At the PBEsol level, CsRbLi$_{4}$I$_{6}$ (C2/m, no. 12) (remark: doubtful: it includes the strain energy of another functional's geometry) shows a mixing energy relative to CsLi$_{2}$I$_{3}$ and RbLi$_{2}$I$_{3}$ in the Immm structure of 1.150 meV atom⁻¹.